crystal  case  method  remark  E(+1/-1) − Ev, m-ZrO2 [eV]
H interstitial (H_i) near the interface, m-ZrO2(001) on a-SiO2  0.1 Å inside a-SiO2 from interface 1, coordinated by 1 O (q = +1) or by 1 Si and 1 Zr (q = -1)  TASK  one site in one model; the same calculation in HSE06 missed its lab check  3.94